At the r2SCAN level, ordered Sn$_{0.25}$Ge$_{0.75}$O$_2$ [Immm, no. 71] shows a G of 125 GPa and a tensile modulus of 319 GPa.

At the a model fitted to full electron-phonon transport (PBEsol, on bands fitted to HSE06's) level, SiC [P4$_2$/mnm, no. 136] (carriers: electrons) shows a peak directionally averaged thermoelectric power factor for electrons, predicted by a model fit to full matrix elements of 71 μW/(cm K²).

At the r2SCAN+U level, HgNiAsO$_4$ [P$\bar{1}$, no. 2] shows a mean atomic volume of 14 Å³ per atom.

At the r2SCAN level, the (116) surface of PdCdAs [I4/mmm] shows a work function φ of 4.4 eV.

According to strained cells' stresses (r2SCAN), Cu2MgGeTe4 [I-42m] (temperature: 600, bands: hse06, carriers: electrons, doping: 19) has a longitudinal modulus M passed to AMSET of 79 GPa.

According to r2SCAN, CsCl-type MgPd has a density ρ of 6.93 g/cm^3, an E$_{coh}$ of 3.63 eV per atom and a DOS at E$_F$ of 0.399 per eV per atom.

According to r2SCAN, Ca2IrNbO6 [P21/c] has a ΔE$_f$ of -2.6 eV per atom.

According to r2SCAN+rVV10, GaSiTe [R$\bar{3}$m, no. 166] has a net magnetic moment μ of 0.0 μB/atom.

According to rev-vdW-DF2, BaBOF3 [P21/c] has a net magnetic moment μ of 0.0 μB/atom.

According to Boltzmann equation in PET-MAD, on a structure that the potential relaxed and DFT didn't, NbVO5 [P4/n] (temperature: 300) has a MLIP-BTE ⟨κ$_{lat}$⟩ at 300 K of 4.60 W/m-K, a largest principal value of the lattice thermal conductivity tensor at 300 K (machine learning interatomic potential, phonon BTE) of 5.39 W/m-K, a smallest eigenvalue of κ$_{lat}$ (ML potential, phonon BTE, T = 300 K) of 3.03 W/m-K, a lattice thermal conductivity anisotropy ratio κ$_{max}$/κ$_{min}$ at 300 K (BTE, machine-learned potential) of 1.78, a κ$_L$,avg (300 K, isotopically pure, BTE, MLIP) of 4.61 W/m-K and a mean frequency-normalised phonon linewidth at 300 K from MLIP-based Boltzmann transport of 2.89 %.

According to phonons at Γ and the response to a field (r2SCAN), MgZn$_2$As$_2$ [P$\bar{3}$m1, no. 164] (temperature: 300, bands: hse06, carriers: electrons, doping: 19) has a static dielectric constant used in AMSET of 28.5 and an effective energy of the polar optical phonons of 30 meV.

According to DD-r2SCANH with spin-orbit coupling, La$_2$GaN$_3$ [C2/c, no. 15] has a calculated electronic band gap of 2.8 eV.